Simulation summary

DFT-r2SCAN run on In2Ir2La5 (space group Cmce, No. 64) finished: electron occupation of the 5d subshell per lanthanum atom = 2.1, barycentre of the filled part of the La 5d band referenced to the Fermi energy = -1.99 eV, electron occupation of the 4f subshell per lanthanum atom = 0.2, barycentre of the filled part of the La 4f band referenced to the Fermi energy = -1.70 eV, electron occupation of the 5d subshell per iridium atom = 8.0, barycentre of the filled part of the Ir 5d band referenced to the Fermi energy = -2.59 eV
DFT-r2SCAN run on Sn3IrBa (space group I4mm, No. 107) finished: electron occupation of the 5p subshell per tin atom = 2.8, barycentre of the filled part of the Sn 5p band referenced to the Fermi energy = -2.81 eV
DFT-r2SCAN run on AuPt2Mg4 (space group R-3m, No. 166) finished: electron occupation of the 5d subshell per platinum atom = 9.5, barycentre of the filled part of the Pt 5d band referenced to the Fermi energy = -3.14 eV, electron occupation of the 5d subshell per gold atom = 9.8, barycentre of the filled part of the Au 5d band referenced to the Fermi energy = -5.15 eV
r2SCAN+rVV10 run on vacancy-ordered double perovskite cesium hafnium bromide (space group Fm-3m, No. 225) finished: electron occupation of the 5p subshell per cesium atom = 6.0, occupied Cs 5p band center relative to the valence band maximum = -6.49 eV, electron occupation of the 5d subshell per hafnium atom = 2.5, electron occupation of the 4p subshell per bromine atom = 5.5, occupied Br 4p band center relative to the valence band maximum = -1.35 eV
DFT-r2SCAN run on IrRh3K4Se8 (space group R-3m, No. 166) finished: electron occupation of the 4p subshell per selenium atom = 4.6, occupied Se 4p band center relative to the valence band maximum = -3.09 eV
r2SCAN+U run on CoBaO2Cl (space group Cmcm, No. 63) finished: electron occupation of the 5p subshell per barium atom = 5.9, occupied Ba 5p band center relative to the valence band maximum = -10.82 eV, electron occupation of the 3d subshell per cobalt atom = 7.0, occupied Co 3d band center relative to the valence band maximum = -3.32 eV, electron occupation of the 2p subshell per oxygen atom = 5.1, occupied O 2p band center relative to the valence band maximum = -2.51 eV
r2SCAN+U run on Ti2Mn6Ca8O23 (space group Pmm2, No. 25) finished: electron occupation of the 3d subshell per manganese atom = 4.8, barycentre of the filled part of the Mn 3d band referenced to the Fermi energy = -4.84 eV, electron occupation of the 3d subshell per titanium atom = 2.0, barycentre of the filled part of the Ti 3d band referenced to the Fermi energy = -4.66 eV, electron occupation of the 2p subshell per oxygen atom = 5.1, barycentre of the filled part of the O 2p band referenced to the Fermi energy = -3.64 eV
DFT-r2SCAN run on ZnPdLaGe2 (space group I-4m2, No. 119) finished: electron occupation of the 3d subshell per zinc atom = 9.9, barycentre of the filled part of the Zn 3d band referenced to the Fermi energy = -7.77 eV, electron occupation of the 4s subshell per germanium atom = 1.4, barycentre of the filled part of the Ge 4s band referenced to the Fermi energy = -9.06 eV, electron occupation of the 4p subshell per germanium atom = 3.1, barycentre of the filled part of the Ge 4p band referenced to the Fermi energy = -3.21 eV
r2SCAN+rVV10 run on BaAgZnBi2 (space group I-4m2) finished: electron occupation of the 6s subshell per bismuth atom = 1.9, barycentre of the filled part of the Bi 6s band referenced to the Fermi energy = -11.06 eV, electron occupation of the 6p subshell per bismuth atom = 4.3, barycentre of the filled part of the Bi 6p band referenced to the Fermi energy = -2.51 eV
r2SCAN+rVV10 run on C16H15NOS (space group P1, No. 1) finished: electron occupation of the 2p subshell per nitrogen atom = 3.5, occupied N 2p band center relative to the valence band maximum = -4.11 eV, electron occupation of the 3p subshell per sulfur atom = 3.7, occupied S 3p band center relative to the valence band maximum = -3.96 eV
DFT-r2SCAN run on Zn3Ag3Mg (space group P63/m, No. 176) finished: electron occupation of the 4d subshell per silver atom = 9.9, barycentre of the filled part of the Ag 4d band referenced to the Fermi energy = -5.43 eV, electron occupation of the 3d subshell per zinc atom = 10, barycentre of the filled part of the Zn 3d band referenced to the Fermi energy = -7.81 eV
r2SCAN+rVV10 run on NaCmPo2 (space group R-3m, No. 166) finished: Cm 6d electron count per atom (filled states) = 1.9, ε_6d − E_VBM (Cm, occupied states) = -2.56 eV, Cm 5f electron count per atom (filled states) = 7.1, ε_5f − E_VBM (Cm, occupied states) = -3.48 eV, electron occupation of the 6p subshell per polonium atom = 4.7, occupied Po 6p band center relative to the valence band maximum = -1.75 eV
r2SCAN+rVV10 run on Pu(SO4)(TeO3) (space group P21/c) finished: electron occupation of the 6d subshell per plutonium atom = 1.4, occupied Pu 6d band center relative to the valence band maximum = -4.13 eV, electron occupation of the 5f subshell per plutonium atom = 4.7, occupied Pu 5f band center relative to the valence band maximum = -1.01 eV, electron occupation of the 5s subshell per tellurium atom = 1.3, occupied Te 5s band center relative to the valence band maximum = -8.05 eV
r2SCAN+rVV10 run on C16H16O2S (space group P-1, No. 2) finished: electron occupation of the 3p subshell per sulfur atom = 3.9, occupied S 3p band center relative to the valence band maximum = -2.67 eV
r2SCAN+rVV10 run on AsTe2 (space group C2/m, No. 12) finished: electron occupation of the 5p subshell per tellurium atom = 4.0, barycentre of the filled part of the Te 5p band referenced to the Fermi energy = -2.85 eV
r2SCAN+U+rVV10 run on MoO2 (molybdenum dioxide) (space group R3m, No. 160) finished: electron occupation of the 4d subshell per molybdenum atom = 4.0, occupied Mo 4d band center relative to the valence band maximum = -4.94 eV, electron occupation of the 2p subshell per oxygen atom = 4.7, occupied O 2p band center relative to the valence band maximum = -5.22 eV